Simulation summary

Crystal	Space group	System	Theory	Remark	Result
Cl replacing Si at the Σ3 (111)[1-10] symmetrical tilt grain boundary in C1 NiSi2	-	solute coverage of one atom per 0.88 nm²	RPBE	not checked against measurements	Δ(2γ_int) per solute atom in the Rice-Wang model, solute at its most stable site on either fracture surface (negative = embrittling) -1.86 eV
amorphous indium gallium oxide with an atomic In:Ga ratio of 1:1	-	O atom (neighbours Ga at 1.88 Å (which has 3 O), In at 2.12 Å (6 O), In at 2.17 Å (6 O); 3.1 Å from the defect) at an O vacancy (charge 0; the missing O was bonded to 1 In and 2 Ga; nearest metals Ga at 1.5 Å, Ga at 1.6 Å, In at 2.3 Å, In at 3.5 Å and Ga at 3.6 Å)	LAK ΔSCF on r2SCAN geometries	not checked against measurements; a learned potential made the glass; includes a lasting rearrangement of the glass	ΔBE(O 1s) relative to the O mean in the defect-free film -0.43 eV
clean Mo(110)	-	surface Mo atom (bonded to 10 Mo, and to 2 C of the adsorbate; 0.1 Å above the adsorbate-free surface's top heavy atom) beside intact adsorbed PhSH, surface coverage 0.89 nm⁻²	r2SCAN on r2SCAN+rVV10 geometries	at best metastable, as a reacted form is lower	Q_Bader of Mo (ground state) 0.24 e; q_Bader(Mo) with the core hole (hole charge included) -0.21 e
tetragonal SrTiO3	I4/mcm	Al on Ti's site, charge 0, spin 1/2, about C1 symmetry, nucleus: O with 1 Al at 1.91 Å, 1 Ti at 1.91 Å and 3 Sr at 2.74 to 2.78 Å, 2.62 Å from the atom with the most spin	HSE06 hybrid DFT	this charge is never the stable one; some of the distortion may be the host's own; the sign means little, as η is near 1	¹⁷O quadrupolar coupling constant C_Q 1.62 MHz; EFG asymmetry parameter η 0.96
magnesium- and tantalum-codoped wurtzite AlN, with 25% and 12.5% of cation sites occupied, respectively	-	(0001) film, in-plane biaxial strain 0%, a single quasi-random Al30Mg12Ta6N48 configuration, best (lowest) unconstrained path found for reversing P in 48 f.u.	r2SCAN+rVV10	not checked against measurements	ΔE_sw (switching barrier) 62.8 meV per formula unit
Ru(0001) with 1.0 O per nm² on its terrace	-	etch step *RuO2 + *O → RuO3(g) (the Ru is an adatom, and takes O from the terrace), 1.01 nm² cell	RPBE//r2SCAN+rVV10	not checked against measurements; a higher saddle may lie on the way; its electronic state is in doubt	activation barrier 1.07 eV; E_a,rev (from the adsorbed products) 0.03 eV; overall energy barrier, desorption included (largest energy rise from any state to any later state) 3.76 eV
polar orthorhombic (Pca21) Hf0.5Zr0.5O2 with Ge on 18.8% of the cation sites	-	0 GPa, Hf13Zr13Ge6O64 quasirandom supercell, single configuration	r2SCAN+rVV10	the polar phase is strongly distorted; the cell is held, and may deform if free	mean Z* of Ge 4.36 e; mean Z* of Hf 5.25 e; mean Z* of Zr 5.29 e; mean Z* of O -2.55 e
amorphous SiO2 surface with 4.1 OH nm⁻²	-	etch step (*O)2SiF(OH) + HF(g) + H2O(g) → (*O)SiF2(OH) + *OH + H2O(g) (HF breaking the Si-O back bond, with H2O as the proton's relay), reactant-state bonds at one Si centre: r(Si–F) = 1.59 Å, r(Si–O) = 1.59/1.61/1.63 Å, cell area = 1.45 nm²	RPBE//r2SCAN+rVV10	not checked against measurements; a better way to the gas may need less; one patch of a glass that a learned potential made; one site of one small amorphous model; the reference surface relaxed to a lower form; the surface is metastable, as it has a lower form	ΔE_des of the gaseous product 0.29 eV
O3≡Si• dangling bond near the SiO2/Si(001) interface	-	3.1 Å into the amorphous SiO2 from interface 1, total charge +1, reaction: Si-H + H on an anion → bare Si + H2	HISS	one path at one site in one model; the H2 is bound to the site; the same calculation in HSE06 missed its lab check	E_TS − E_IS 1.25 eV; reverse energy barrier 0.29 eV; reaction energy 0.96 eV
amorphous Si3N4 with 4.3 NH2 and 4.3 NH per nm², carrying the product of N-H* + Ru(C6H6)(chd) → N-Ru(C6H6)(chd·H)*	-	reaction Ru(C6H6)(chd·H)* + H2 → Ru(chd·H)(H2)* + C6H6 (with the co-reactant's H-H bond parted), 1.16 nm² slab cell, gas phase at 10 Pa	transition-state theory on HSE06-D3(BJ)//r2SCAN+rVV10	not checked against measurements; a lower path may exist; its edge-sharing tetrahedra may be unusually reactive; one patch of a glass that a learned potential made; the precursor's own reaction is doubtful; the slab has a lower form	Arrhenius activation energy for reaction from the adsorbed state (250 °C) 0.51 eV; log10 of the surface reaction rate constant relative to the adsorbed state, k in s⁻¹, T = 250 °C 6.3; lg(k_rev/s⁻¹), T = 250 °C 5.5; log10 of the reaction probability per impingement at T = 250 °C -6.0
amorphous multicomponent oxide with In, Ga and Zn cations in a mole ratio of 4:1:1	-	O atom (bonded to 3 In at 2.05 to 2.08 Å), pristine, quenched model 1	LAK on r2SCAN geometries	such values missed their lab check; a learned potential made the glass	C_Q (e²qQ/h) of ¹⁷O 6.04 MHz
amorphous InGaZnO4 (a-InGaZnO4)	-	O atom (bonded to 1 Ga and 2 Zn; 2.81 Å from the defect) at an O vacancy holding one H (charge -1; as H on metal; the missing O was bonded to 2 Ga and 2 Zn; nearest metals Zn at 2.0 Å, Ga at 2.0 Å, Zn at 2.0 Å, Ga at 2.4 Å and Zn at 3.3 Å)	r2SCAN meta-GGA	such values missed their lab check; a learned potential made the glass; metals trap two of the electrons, and in HSE06 such forms are almost never as stable as charge +1	C_Q (e²qQ/h) of ¹⁷O 4.99 MHz; EFG asymmetry parameter η 0.56